Calculated properties

* crystal of WS2 with niobium doping of 10^20.5 per cm³, thermally annealed at 425 °C following 1100 °C growth at anion share 0.85 under hydrogen at 10^−3.5 bar: HSE06 defect energies with mass action (remark: hydrogen from H2 or its compound with the anion, whichever gives it the lower chemical potential) log10 p (cm^-3) 20.50, dopant chemical potential relative to saturation -0.133 eV
* 4H-SiC crystal grown at 1500 °C (anion share 1) with Al incorporated at 10^17.7 cm⁻³: VASP (PBEsol) log10 p (cm^-3) 17.24, log₁₀(solubility/cm⁻³) 20.00, dopant chemical potential relative to saturation -1.24 eV